First-principles data

## BaSe3 in P-421m, (001) plane strained biaxially by +2.25%
PET-OMAD-S (machine-learned potential) results
lowest optical phonon at the zone centre (negative if imaginary): 50.46 cm⁻¹

## InGaP2 in P3m1, -3% biaxial strain in the (0001) plane
PBEsol results
lowest optical phonon at the zone centre (negative if imaginary): 42.37 cm⁻¹

## ScBN2 in Amm2
rev-vdW-DF2 results
lowest optical phonon at the zone centre (negative if imaginary): 70.41 cm⁻¹

## SrCaHf2O6 in P4/mmm
MACE-MPA-0 (machine-learned potential) results
lowest optical phonon at the zone centre (negative if imaginary): -185.4 cm⁻¹

## Cs2LaTa2O8 in P4/mmm
MACE-MPA-0 (machine-learned potential) results
lowest optical phonon at the zone centre (negative if imaginary): 21.94 cm⁻¹

## Mg2ZrTiO6 in P4/mmm, at 5 GPa
PBE results
lowest optical phonon at the zone centre (negative if imaginary): -314.7 cm⁻¹

## CdHgSSe in R3m
PBEsol results
lowest optical phonon at the zone centre (negative if imaginary): 27.19 cm⁻¹

## MgZnO2 in P-6m2
PBEsol results
lowest optical phonon at the zone centre (negative if imaginary): 197.2 cm⁻¹
mean electronic relative permittivity: 3.921
long-wavelength refractive index (mean over directions): 1.980

## antifluorite Ir2P
r2SCAN results
lowest optical phonon at the zone centre (negative if imaginary): 187.8 cm⁻¹

## B2 ZrRu, (001) plane strained biaxially by +1.2%
r2SCAN results
lowest optical phonon at the zone centre (negative if imaginary): 179.4 cm⁻¹

## L12 ScPt3 in Pm-3m
PBEsol results
lowest optical phonon at the zone centre (negative if imaginary): 126.8 cm⁻¹

## ScNiAs in F-43m
PBEsol results
lowest optical phonon at the zone centre (negative if imaginary): 216.5 cm⁻¹
mean electronic relative permittivity: 17.42
long-wavelength refractive index (mean over directions): 4.174
birefringence (extraordinary less ordinary index): 0.000

## LiAuGa2 in Fm-3m
PBEsol results
lowest optical phonon at the zone centre (negative if imaginary): 113.7 cm⁻¹

## SiC in Amm2, (001) plane strained biaxially by +3%, remaining dimensions unchanged
non-SCC DFTB (tight binding) results
lowest optical phonon at the zone centre (negative if imaginary): 198.4 cm⁻¹

## SiGeO4 in Cmmm, ε_[001] = +1.5%, uniaxial
PBE results
lowest optical phonon at the zone centre (negative if imaginary): 189.7 cm⁻¹
mean electronic relative permittivity: 3.993

## GaAl4P5 in Imm2
GFN1-xTB (tight binding) results
lowest optical phonon at the zone centre (negative if imaginary): 82.04 cm⁻¹

## 2H delafossite CuGaO2, (0001) plane strained biaxially by +3%
PBEsol results
lowest optical phonon at the zone centre (negative if imaginary): 50.79 cm⁻¹

## Fe3NiB4 in Cm
MACE-MPA-0 (machine-learned potential) results
lowest optical phonon at the zone centre (negative if imaginary): 133.4 cm⁻¹

## rock-salt NbC in Fm-3m, -2.4% biaxial strain in the (001) plane, other dimensions held
LDA results
lowest optical phonon at the zone centre (negative if imaginary): 541.9 cm⁻¹

## In2S3 in R-3m
PBE+D3(BJ) results
lowest optical phonon at the zone centre (negative if imaginary): -81.12 cm⁻¹

## TaRu2Al in P4/mmm, [100]–[001] shear strain: +5.4%
r2SCAN results
lowest optical phonon at the zone centre (negative if imaginary): 141.4 cm⁻¹

## GeGaInTe4 in I-4m2
MACE-MPA-0 (machine-learned potential) results
lowest optical phonon at the zone centre (negative if imaginary): -83.22 cm⁻¹

## Cr2CoGa in Fm-3m
PET-OMat-S (machine-learned potential) results
lowest optical phonon at the zone centre (negative if imaginary): 160.1 cm⁻¹

## trigonal Te in P3121, -3% uniaxial strain along [1-100]
PET-OMat-S+D3(BJ) (machine-learned potential) results
lowest optical phonon at the zone centre (negative if imaginary): 79.90 cm⁻¹

## 4H-ZnS
Stillinger-Weber (force field) results
lowest optical phonon at the zone centre (negative if imaginary): 56.67 cm⁻¹

## MgCN2 in R-3m
MACE-MPA-0 (machine-learned potential) results
lowest optical phonon at the zone centre (negative if imaginary): 224.4 cm⁻¹

## Cd5SSe4 in Immm
PET-MAD-S 1.6 (machine-learned potential) results
lowest optical phonon at the zone centre (negative if imaginary): 32.12 cm⁻¹

## Cu4InGe in P-6m2
PET-MAD-S 1.6 (machine-learned potential) results
lowest optical phonon at the zone centre (negative if imaginary): -71.33 cm⁻¹

## Ca2NCl in R-3m, ε_[0001] = -1%, uniaxial
PBEsol results
lowest optical phonon at the zone centre (negative if imaginary): 135.4 cm⁻¹
mean electronic relative permittivity: 4.767

## WMoSe2Te2 in P-6m2, (0001) plane strained biaxially by +2.4%, remaining dimensions unchanged
rev-vdW-DF2 results
lowest optical phonon at the zone centre (negative if imaginary): 21.75 cm⁻¹

## CaMgAsI in Pmm2
PBE+D3(BJ) results
lowest optical phonon at the zone centre (negative if imaginary): 33.45 cm⁻¹

## chalcopyrite AgAlSe2
LDA results
lowest optical phonon at the zone centre (negative if imaginary): 20.19 cm⁻¹